First-principles data

1. Ca2Ag3Al2 in C2/m: r2SCAN ħω_p 3.97 eV, v_F,rms 5.55 ×10⁵ m/s, interconnect figure of merit ρλ 19.1 ×10⁻¹⁶ Ω m², lowest plasma frequency ω_p 2.45 eV, largest principal value of ω_p 5.09 eV, best-axis ρλ 13.0 ×10⁻¹⁶ Ω m²
2. CaSn3Te4 in I4/mmm: r2SCAN+rVV10 elastic shear modulus 27.5 GPa, modulus of elasticity in tension 68.6 GPa, negative ratio of transverse to axial strain 0.25, density 5.89 g/cm3, modulus of hydrostatic compression 45.6 GPa, universal anisotropy 2.5
3. Sr3Co4Ge4 in I-43m: r2SCAN (remark: metallic, and in good metals electrons carry most of the heat) K/μ 1.50, compressional wave velocity 4.70 km/s, transverse speed of sound 2.79 km/s, Debye sound velocity v_D 3.09 km/s, characteristic Debye temperature Θ 344 K, κ_ph,min 0.80 W/(m·K)
4. CsK2UF6 in R3: r2SCAN+U Bader partial charge averaged over Cs sites 0.92 e, Bader partial charge averaged over K sites 0.89 e, Bader partial charge averaged over U sites 2.33 e, Bader partial charge averaged over F sites -0.84 e
5. Y3AlGe3 in Cmcm: r2SCAN yttrium 4d occupation number per atom 2.1, occupied Y 4d band centre relative to E_F -2.06 eV, aluminum 3p occupation number per atom 2.1, occupied Al 3p band centre relative to E_F -3.38 eV, germanium 4s occupation number per atom 1.3, occupied Ge 4s band centre relative to E_F -8.79 eV
6. Rb7Cu3O8 in P1: r2SCAN energy separation between the two highest valence bands 0.02 eV
7. C6H14F4N2O2Zr in P-1: r2SCAN+rVV10 formation energy from the elements -0.97 eV atom⁻¹
8. Ba3Pd8Au in R3m: r2SCAN ε″ (interband, 3 eV) 12, ε″ (interband, 5 eV) 6.4